Computed values

Compound, Space group, Case, measured, Functional, Remark, Result
K3SbSe3, R3m, -, -, AM05, -, mean high-frequency relative permittivity 4.523; polarization-averaged long-wavelength refractive index 2.127; birefringence (n_e − n_o) -0.280
ZnTe, F-43m, +4.5% shear strain between [001] and [110], "unstrained ZnTe (cubic, F-43m): electronic permittivity 7.3 (300 K), refractive index 2.684 (at 10000 nm)", DFT (PBEsol), doubtful, mean high-frequency relative permittivity 9.147; polarization-averaged long-wavelength refractive index 3.024
MgCd2O3, Cc, -, -, r2SCAN+D4, doubtful, mean high-frequency relative permittivity 4.457; polarization-averaged long-wavelength refractive index 2.111
Ba2GeS2Se2, "P2_1/m, monoclinic", -, -, DFT (PBEsol), -, mean high-frequency relative permittivity 5.815; polarization-averaged long-wavelength refractive index 2.411